DFT results

We ran DFT (PBEsol) on Ti₃V₂CN₄ (R3m, rhombohedral) and found that its density of states within about 0.2 eV of the Fermi level is 0.488 states/eV per atom. When LiPdIn2 (Fm-3m) is calculated with DFT (r2SCAN), the density of states within about 0.2 eV of the Fermi level is 0.250 states/eV per atom and the mean Fermi velocity is 11.12 10⁵ m/s. We ran DFT (PBE) on NiSbSe₄ (P2/m, monoclinic) and found that its density of states within about 0.2 eV of the Fermi level is 0.511 states/eV per atom. When InAuP₂ (R3m, rhombohedral) is calculated with revPBE, the density of states within about 0.2 eV of the Fermi level is 0.545 states/eV per atom and the mean Fermi velocity is 6.180 10⁵ m/s. When NbRuO₄ (Cmmm, orthorhombic) (-0.5% biaxial strain in the (010) plane) is calculated with DFT (PBEsol), the density of states within about 0.2 eV of the Fermi level is 0.686 states/eV per atom, the energy relative to the unstrained cell is 1.278 meV/atom and the mean in-plane stress, positive in tension is -3.362 GPa. When Sc₂AgSnN₄ (P6̄m2, hexagonal) is calculated with DFT (PBEsol), the density of states within about 0.2 eV of the Fermi level is 0.288 states/eV per atom. We ran r2SCAN+rVV10 on NbSnS₃Se (P3m1, trigonal) and found that its density of states within about 0.2 eV of the Fermi level is 0.381 states/eV per atom. When PdSe₂ (P6₃/mmc, hexagonal) is calculated with TPSS, the density of states within about 0.2 eV of the Fermi level is 0.544 states/eV per atom.